Computed values

| formula | symmetry | system | theory | remark | work function Φ [eV] |
|---|---|---|---|---|---|
| BaBiLa(1 0 0) surface | I4/mmm | slab thickness = 9.9 Å | GGA-PBEsol | - | 2.47 |
| CuGeSiTi(1 0 0) surface | P4/nmm | slab thickness = 10.8 Å | r2SCAN+SOC | - | 4.63 |
| HfMoZnZr(1 1 0) surface | P4mm | slab thickness = 11.9 Å | r²SCAN | - | 4.31 |
| CuTa₅W₄(1 1 0) surface | P4/mmm | slab thickness = 4.5 Å | GGA-PBEsol | - | 4.69 |
| CoCu2Al4 | C2/m | (110) surface, 7.9 Å film | rev-vdW-DF2 | - | 4.43 |
| Ba₂CaSr(1 1 0) surface | F4̄3m | slab thickness = 16.6 Å | DFT-LDA | - | 2.69 |
| BaCaPb(1 0 1) surface | P4/nmm | slab thickness = 4.4 Å | rev-vdW-DF2 | - | 2.45 |
| BV(0 0 1) surface | Pnma | slab thickness = 8.5 Å | r2SCAN-L | - | 4.26 |
| Cl₃INV | - | Cl-site S (S_Cl) (site 3 of 3) in a sheet, dopant: S, 16.7% | LAK | doubtful | 6.70 |
| Ca₆GePd₂(101̄0) surface | P6̄2m | slab thickness = 13.4 Å | HSE | - | 2.81 |
| Cu₂Mg₄Y(101̄1) surface | R3̄m | slab thickness = 4.1 Å | GGA-PBEsol | - | 3.47 |
| Rh₃V₂(0 0 1) surface | Immm | slab thickness = 20.6 Å | r²SCAN | - | 4.20 |
| NiPt₅ | - | slab cut parallel to the (010) plane, thickness of about 12 Å, with substitution of the outermost Pt by Cu | r²SCAN | doubtful | 4.37 |
| FePt₂(112̄0) surface | P6₃/mmc | slab thickness = 8.6 Å | HSE | - | 5.06 |
| InPd₂Th₂(1 0 0) surface | P4/mbm | slab thickness = 3.9 Å | GGA-PBEsol | - | 3.27 |
| AuNbRh(1 0 0) surface | I4mm | slab thickness = 8.4 Å | r²SCAN | - | 4.35 |
| Pt2Pd | I4/mmm | (110) surface, 9.8 Å film | r2SCAN+D3(BJ)-ATM | - | 5.47 |
| Rh4Al | I4/m | (110) surface, 16.9 Å film | r²SCAN | - | 4.72 |
| AuHfPt₂(1 1 0) surface | P4/mmm | slab thickness = 4.9 Å | r²SCAN | doubtful | 4.62 |
| BaCaGe₂Ni₄(112̄0) surface | P6̄m2 | slab thickness = 10.2 Å | HSE12s | - | 3.16 |
| Cr2Mn | P-3m1 | (0001) surface, 12.2 Å film | GGA-PBEsol | doubtful | 4.09 |
| OSc₂(112̄0) surface | P3̄m1 | slab thickness = 8.0 Å | HSE | - | 3.25 |
| Al₃CoNi₃(1 1 0) surface | Imm2 | slab thickness = 10.5 Å | r²SCAN | - | 4.62 |
| BaAgCuSb2 | P4/nmm | (100) surface, 7.1 Å film | r2SCAN+D3(BJ) | - | 3.97 |